Computed values

With HSE06+D3, we obtain for AlGaS$_{2}$Se (Cmc2$_{1}$) (-0.8% (010) biaxial strain) a first-shell Ga bond distance (max.) of 2.361 Å and a lattice strain Δd/d$_{0}$ of the (010) planes of 0.586 %.
Calculations on Zr$_{2}$Ir$_{2}$Al$_{3}$Ga (Cm) (+1% (010) biaxial strain) with r2SCAN yield a first-shell Ga bond distance (max.) of 3.191 Å and a lattice strain Δd/d$_{0}$ of the (010) planes of -0.965 %.
Calculations on In$_{3}$GaTeS$_{3}$ (Pm) (-1% (001) biaxial strain) with r2SCAN yield a first-shell Ga bond distance (max.) of 2.702 Å and a lattice strain Δd/d$_{0}$ of the (001) planes of 0.370 %.
Calculations on MgGa2SnN4 (Pmm2) with HSE06 yield a first-shell Ga bond distance (max.) of 2.067 Å.
Calculations on YScGaN3 (Imm2) (at 7.5 GPa) with r2SCAN yield a first-shell Ga bond distance (max.) of 2.316 Å and a relative volume change of -3.574 %.
Calculations on Al$_{4}$GaNP$_{4}$ (Imm2) with r2SCAN yield a first-shell Ga bond distance (max.) of 2.357 Å.
Calculations on Ga4AlSb5 (Cm) (-0.8% biaxial strain in the (11-20) plane) with r2SCAN yield a first-shell Ga bond distance (max.) of 2.656 Å and a lattice strain Δd/d$_{0}$ of the (11$\bar{2}$0) planes of 0.458 %.
With r2SCAN, we obtain for ordered GaSb$_{0.25}$As$_{0.75}$ (Cm) (uniaxial [001] strain of +3%) a first-shell Ga bond distance (max.) of 2.631 Å and a mean transverse strain ε$_{trans}$ of -0.572 %.
Calculations on Ga2Al4P5As (Cm) (+2% biaxial strain in the (001) plane) with r2SCAN yield a first-shell Ga bond distance (max.) of 2.447 Å and a lattice strain Δd/d$_{0}$ of the (001) planes of -1.487 %.
Calculations on Zr$_{10}$Cu$_{4}$InGa (Cmmm) with r2SCAN yield a first-shell Ga bond distance (max.) of 3.113 Å.
With r2SCAN, we obtain for LiAgCu4Ga2S8 (Amm2) (+2% biaxial strain in the (010) plane) a first-shell Ga bond distance (max.) of 2.320 Å and a lattice strain Δd/d$_{0}$ of the (010) planes of -2.308 %.
Calculations on AlGaO$_{3}$ (C2/c) (-0.8% (001) biaxial strain) with r2SCAN yield a first-shell Ga bond distance (max.) of 1.876 Å and a lattice strain Δd/d$_{0}$ of the (001) planes of 0.616 %.